| compound | system | method | remark | nuclear quadrupole coupling constant C_Q of ⁷¹Ga [MHz] | electric field gradient asymmetry parameter |
|---|---|---|---|---|---|
| amorphous InGaZnO4 with a low mass density of 5.24 g cm⁻³ | Ga atom (with a share of the trapped electrons; neighbours O at 1.87, 1.87 and 1.93 Å; nearest metal Zn at 2.32 Å; 3.42 Å from the defect) at an O vacancy holding one H (charge -1; as H on metal; the missing O was bonded to 1 In and 2 Zn; nearest metals Zn at 1.9 Å, In at 2.4 Å, Zn at 2.8 Å, Ga at 3.2 Å and Ga at 3.4 Å) | r2SCAN | such values missed their lab check; a learned potential made the glass; metals trap two of the electrons, and in HSE06 such forms are almost never as stable as charge +1 | -22.2 | 0.81 |